Calculated properties

r2SCAN gives CsAgMoO4 in I-4 a volume of 22 Å³/atom.

r²SCAN, for the best-conducting or the mean polarisation predicts that Pb2SbTe in R-3m has an energy of the lowest plasmon for the best-conducting or the mean polarisation of 5.48 eV.

r2SCAN predicts that Ca5Ge3 in I4/mcm has a density of 3.17 g/cm³, an energy above competing phases of 1 meV/atom, a cohesive energy of 3.49 eV/atom and a states at Fermi level of 0.21 per eV per atom. Experiment gives Ca5Ge3 (I4/mcm) a density of 3.16 g/cm³ (Cr5B3 type, single crystal, X-ray density).

r2SCAN predicts that SrBi3Te4 in Pm-3m has a formation energy of -0.5 eV/atom.